monoclinic cobalt metagermanate, (1 3 0)-oriented surface
functional: r2SCAN
γ$_{surf}$: 1.06 J m-2

tetragonal Zr$_2$Co$_2$Zn (P4/mbm), (3 1 0)-oriented surface
functional: r2SCAN
γ$_{surf}$: 1.77 J m-2

monoclinic Fe$_3$Co$_7$ (C2/m), (0 1 0)-oriented surface
functional: r2SCAN
γ$_{surf}$: 2.53 J m-2

cubic TiVW$_2$ (Fm-3m), (2 2 1)-oriented surface
functional: r2SCAN
γ$_{surf}$: 2.96 J m-2